{"compound": "Zn₃P₂O₈", "space_group": "#64", "method": "DFT (PBEsol)", "electron effective mass [m_e]": 0.40}
{"compound": "C₁₀H₄Br₄N₂", "space_group": "#9", "system": "at 4 GPa", "method": "r2SCAN+D3(BJ)-ATM", "electron effective mass [m_e]": 2.26}
{"compound": "CdCsN₃O₆", "space_group": "#146", "method": "DFT (r2SCAN)", "remark": "doubtful", "electron effective mass [m_e]": 7.80}
{"compound": "LiYBaSe₃", "space_group": "#11", "method": "AM05", "electron effective mass [m_e]": 0.45}
{"compound": "Cu₂MgSiSe₄", "space_group": "#121", "method": "hybrid DFT (HSE06)", "electron effective mass [m_e]": 0.17}
{"compound": "CaSnCl4", "space_group": "C2/m", "method": "r2SCAN-L", "electron effective mass [m_e]": 0.92}
{"compound": "Ca₈Te₃SeF₈", "space_group": "#12", "method": "DFT (r2SCAN)", "remark": "doubtful", "electron effective mass [m_e]": 1.23}
{"compound": "InB2N3", "space_group": "P63/m", "system": "at 1 GPa", "method": "vdW-DF2", "electron effective mass [m_e]": 0.36}
{"compound": "Ca2LaBiO6", "space_group": "C2/m", "method": "DFT (r2SCAN)", "electron effective mass [m_e]": 0.58}
{"compound": "C₇H₄Cl₂O", "space_group": "#4", "method": "r2SCAN+D4", "electron effective mass [m_e]": 3.79}
{"compound": "TiZrSr₂O₆", "space_group": "#225", "method": "hybrid DFT (HSE06)", "electron effective mass [m_e]": 0.59}
{"compound": "InSe", "system": "sheet", "method": "PBEsol+D3(BJ)", "electron effective mass [m_e]": 0.18}
{"compound": "calcium orthogermanate", "space_group": "#40", "system": "lattice parameters set to Sr₂GeO₄ values", "method": "SCAN", "electron effective mass [m_e]": 0.41}
{"compound": "CdMg4S2Se3", "space_group": "Imm2", "method": "hybrid DFT (HSE06)", "electron effective mass [m_e]": 0.23}
{"compound": "SnZrCa₂S₆", "space_group": "#14", "system": "+1.6% equibiaxial strain in (001)", "method": "GLLB-SC", "electron effective mass [m_e]": 0.53}
{"compound": "calcium metatantalate", "space_group": "#123", "method": "DFT (r2SCAN)", "remark": "doubtful", "electron effective mass [m_e]": 0.43}